DFT results

r²SCAN predicts that RbOH (Cmcm) has a hole mass (harmonic mean over directions) of 2.011 m_e.
SCAN gives ZnMgTe2 (#115) (+0.8% biaxial strain parallel to (110)) a hole mass (harmonic mean over directions) of 0.310 m_e.
PBEsol gives a 2D slab of ZrHf2S6 (under an in-plane biaxial strain of +0.75%) a hole mass (harmonic mean over directions) of 0.243 m_e, an energy relative to the unstrained cell of 1.068 meV/atom and a mean in-plane stress, positive in tension of 0.706 N/m.
r²SCAN predicts that Al3B5N8 (#8) has a hole mass (harmonic mean over directions) of 0.703 m_e.
PBEsol gives GaAlInScN4 (#74) (+0.8% biaxial strain parallel to (010)) (remark: doubtful) a hole mass (harmonic mean over directions) of 0.572 m_e.
PBE gives rhombohedral FeBiO3 (#161) (+1% biaxial strain parallel to (0001)) (remark: doubtful: the k-points may have missed a band edge, or a crossing of bands) a hole mass (harmonic mean over directions) of 3.637 m_e.
r²SCAN gives Ga2SeS (#186) (+1.5% biaxial strain parallel to (0001)) a hole mass (harmonic mean over directions) of 0.337 m_e.
LDA predicts that LiNaS2 (#194) (+0.75% biaxial strain parallel to (0001)) has a hole mass (harmonic mean over directions) of 0.669 m_e, an energy relative to the unstrained cell of 0.466 meV/atom and a mean in-plane stress, positive in tension of 0.617 GPa.
PBE+D3(BJ) gives VAsO5 (#2) (+3% biaxial strain parallel to (001)) (remark: doubtful) a hole mass (harmonic mean over directions) of 7.401 m_e.
PBEsol gives Ga2InScO6 (#146) (remark: doubtful) a hole mass (harmonic mean over directions) of 1.944 m_e.
PBE gives ilmenite-type MnNiO3 (R-3) (+1.5% uniaxial strain along [1-100]) (remark: not the ground state; doubtful: the gap is so narrow that the bands may be inverted) a hole mass (harmonic mean over directions) of 1.650 m_e.
LDA gives Pb4SSeTe2 (R3m) (+2% biaxial strain in the (0001) plane) (remark: doubtful: the gap is so narrow that the bands may be inverted) a hole mass (harmonic mean over directions) of 0.108 m_e.
PW91 gives AlScLa2O6 (#87) a hole mass (harmonic mean over directions) of 0.946 m_e.
r2SCAN+SOC gives AlIn2N3 (#12) a hole mass (harmonic mean over directions) of 0.467 m_e.
PBE gives In2Sc2YN5 (#71) (+2% biaxial strain parallel to (100)) a hole mass (harmonic mean over directions) of 0.443 m_e.
PBE gives AlGaLi2O4 (#12) (+1.5% biaxial strain parallel to (010)) a hole mass (harmonic mean over directions) of 1.166 m_e.
SCAN predicts that GeSiO4 (#173) has a hole mass (harmonic mean over directions) of 2.117 m_e.
GLLB-SC gives KYS2 (R-3m) a hole mass (harmonic mean over directions) of 0.699 m_e.
RPBE gives SnZrBa2O6 (#225) (-1.5% uniaxial deformation along [111]) a hole mass (harmonic mean over directions) of 1.216 m_e.
PBEsol predicts that LuYSc2O6 (#156) has a hole mass (harmonic mean over directions) of 0.836 m_e.
PBE gives In2SrBaO5 (#9) (uniaxial ε_[100] = +1.5%, ε⊥ = 0) (remark: doubtful) a hole mass (harmonic mean over directions) of 0.771 m_e.
PBEsol gives Sn3ZnO4 (#25) a hole mass (harmonic mean over directions) of 0.564 m_e.
PBE gives HfGeO4 (#119) a hole mass (harmonic mean over directions) of 3.761 m_e.
LDA gives Ga3P2As (#9) a hole mass (harmonic mean over directions) of 0.151 m_e.
vdW-DF-cx predicts that ZrHfO4 (#59) (-2% biaxial strain parallel to (001)) (remark: doubtful) has a hole mass (harmonic mean over directions) of 1.129 m_e.
PBE predicts that cotunnite-type CaH2 (-2.4% biaxial strain parallel to (010)) (remark: doubtful) has a hole mass (harmonic mean over directions) of 2.176 m_e.
LDA predicts that K4Cl3Br (#47) (-2.4% biaxial strain parallel to (010)) has a hole mass (harmonic mean over directions) of 0.853 m_e, an energy relative to the unstrained cell of 5.316 meV/atom and a mean in-plane stress, positive in tension of -1.441 GPa.
PBEsol predicts that Pb2CO3Br2 (P4/mbm) (at 2.5 GPa) has a hole mass (harmonic mean over directions) of 0.753 m_e.
GLLB-SC gives MgSrSe2 (#166) a hole mass (harmonic mean over directions) of 0.450 m_e.
PBEsol predicts that Zn4TeSeS2 (Cm) has a hole mass (harmonic mean over directions) of 0.302 m_e.
GLLB-SC predicts that ScGe2SbTe5 (#156) (+3% biaxial strain parallel to (0001)) has a hole mass (harmonic mean over directions) of 0.133 m_e.
LDA predicts that Rb2Te (#194) has a hole mass (harmonic mean over directions) of 0.415 m_e.